DFT results

Calculations on Zn5HgSe3Te3 in P3m1 (at 1 GPa) with HSE12 yield a lowest photon energy hν with α ≥ 10 μm⁻¹ of 3.466 eV, a R at 589 nm of 22.74 %, a 589 nm refractive index of 2.809, a k at 589 nm of 0.182, a 193 nm refractive index of 2.458 and a k at 193 nm of 2.042.

Calculations on Ta3SBr7 in Cm, no. 8 (-1.5% uniaxial strain along [010]) with HSE06+D3(BJ) yield a lowest photon energy hν with α ≥ 10 μm⁻¹ of 1.719 eV, a R at 589 nm of 14.59 %, a 589 nm refractive index of 2.212, a k at 589 nm of 0.205, a 193 nm refractive index of 2.408 and a k at 193 nm of 0.814.